Calculated properties

1. Cu<sub>2</sub>H<sub>2</sub>OS in Pm, no. 6, uniaxial strain ∥ [010]: -2.4%, transverse dimensions constant: PET-OMat-S+D3(BJ) (machine-learned potential) (remark: doubtful: it relaxed to a cell whose proportions differ from the given one's by over 8%) energy relative to the unstrained cell 2.647 meV/atom, uniaxial stress, positive in tension -4.061 GPa
2. TiMoC in P3m1, no. 156, ε_[0001] = -0.5%, uniaxial: MACE-MPA-0 (machine-learned potential) energy relative to the unstrained cell 0.356 meV/atom, uniaxial stress, positive in tension -1.847 GPa
3. thiospinel nickel cobalt sulfide, (001) in-plane biaxial strain of +1.5%, no out-of-plane cell relaxation: CHGNet 0.3.0 (machine-learned potential) energy relative to the unstrained cell 3.976 meV/atom, mean in-plane stress, positive in tension 2.794 GPa
4. KLaPdO<sub>3</sub> in C2/m, no. 12, (010) plane strained biaxially by +1.6%: PBE energy relative to the unstrained cell 3.145 meV/atom, mean in-plane stress, positive in tension 2.051 GPa
5. WTi<sub>3</sub>Si<sub>4</sub> in Pmm2, no. 25, uniaxial strain ∥ [001]: -1.5%, transverse dimensions constant: r2SCAN energy relative to the unstrained cell 2.584 meV/atom, uniaxial stress, positive in tension -3.243 GPa
6. ordered Zr<sub>0.5</sub>Ti<sub>0.5</sub>Si<sub>2</sub> in F222, no. 22, (001) plane strained biaxially by +1.6%: PET-OMAD-S (machine-learned potential) energy relative to the unstrained cell 6.009 meV/atom, mean in-plane stress, positive in tension 3.876 GPa
7. W2MoSi6 in C222, -1% biaxial strain in the (010) plane: PBEsol energy relative to the unstrained cell 4.570 meV/atom, mean in-plane stress, positive in tension -5.487 GPa
8. ordered GaAs<sub>0.6</sub>Sb<sub>0.4</sub> in Cm, no. 8, (001) in-plane biaxial strain of -2.25%, no out-of-plane cell relaxation: PBE (remark: doubtful) energy relative to the unstrained cell 11.91 meV/atom
9. LuInTa<sub>2</sub>O<sub>8</sub> in P2, no. 3, (001) plane strained biaxially by +3%: PET-OMat-S+D3(BJ) (machine-learned potential) energy relative to the unstrained cell 17.86 meV/atom, mean in-plane stress, positive in tension 7.408 GPa
10. Ag<sub>4</sub>CuAl<sub>5</sub> in P-6m2, no. 187, uniaxial strain ∥ [0001]: -2.25%, transverse dimensions constant: PET-MAD-S 1.6 (machine-learned potential) energy relative to the unstrained cell 4.293 meV/atom, uniaxial stress, positive in tension -3.882 GPa
11. Fe<sub>3</sub>Co<sub>4</sub>Ni<sub>5</sub> in Pmm2, no. 25, shear strain of +5.4% between the [001] and [010] directions: SevenNet-l3i5 (machine-learned potential) energy relative to the unstrained cell 14.10 meV/atom, shear stress 7.674 GPa
12. ordered In<sub>1.5</sub>Ga<sub>0.5</sub>O<sub>3</sub> in R3, no. 146, ε_[0001] = +1.2%, uniaxial: PBE energy relative to the unstrained cell 0.778 meV/atom, uniaxial stress, positive in tension 2.055 GPa
13. zirconium(IV) sulfide, two-dimensional (2D) nanosheet, in-plane strain: -1%, biaxial: MACE-MPA-0 (machine-learned potential) energy relative to the unstrained cell 2.266 meV/atom, mean in-plane stress, positive in tension -0.957 N/m
14. InAl<sub>2</sub>P<sub>3</sub> in Pmm2, no. 25, ε_[010] = +2%, uniaxial: GFN1-xTB (tight binding) energy relative to the unstrained cell 2.347 meV/atom, uniaxial stress, positive in tension 1.649 GPa
15. MoFe in Cmme, no. 67, uniaxial strain ∥ [100]: +2%, transverse dimensions constant: EAM (force field) energy relative to the unstrained cell 5.451 meV/atom, uniaxial stress, positive in tension 6.188 GPa
16. MoSSe in P-6m2, no. 187, (0001) plane strained biaxially by +2%: LDA energy relative to the unstrained cell 11.26 meV/atom, mean in-plane stress, positive in tension 4.955 GPa
17. NiAs-type molybdenum mononitride, ε_[0001] = +1%, uniaxial: MACE-MPA-0 (machine-learned potential) energy relative to the unstrained cell 0.844 meV/atom, uniaxial stress, positive in tension 2.660 GPa
18. HfTi5N6 in P2/m, -2.4% biaxial strain in the (001) plane: PET-OMat-S (machine-learned potential) energy relative to the unstrained cell 17.48 meV/atom, mean in-plane stress, positive in tension -12.06 GPa
19. β1-trinickel silicide, (001) plane strained biaxially by +1%: GFN1-xTB (tight binding) energy relative to the unstrained cell 0.943 meV/atom, mean in-plane stress, positive in tension 0.607 GPa
20. CoCu in P-6m2, no. 187, (10-10) plane strained biaxially by +1.6%: MEAM (force field) energy relative to the unstrained cell 5.070 meV/atom, mean in-plane stress, positive in tension 4.259 GPa
21. CuSnO2 in P4mm, -1.5% biaxial strain in the (001) plane: rev-vdW-DF2 energy relative to the unstrained cell 3.332 meV/atom, mean in-plane stress, positive in tension -2.078 GPa
22. HfWCo in Fmmm, no. 69, (100) in-plane biaxial strain of +1.5%, no out-of-plane cell relaxation: PBEsol (remark: doubtful) energy relative to the unstrained cell 10.85 meV/atom
23. sulphur in P3<sub>1</sub>21, no. 152, (11-20) in-plane biaxial strain of +2.4%, no out-of-plane cell relaxation: PBE+D4 energy relative to the unstrained cell 7.122 meV/atom, mean in-plane stress, positive in tension 1.993 GPa
24. Ca<sub>3</sub>Ag<sub>3</sub>PAs<sub>2</sub> in P-6, no. 174, (0001) plane strained biaxially by -1.2%: r²SCAN+D3(BJ)-ATM energy relative to the unstrained cell 2.514 meV/atom, mean in-plane stress, positive in tension -1.665 GPa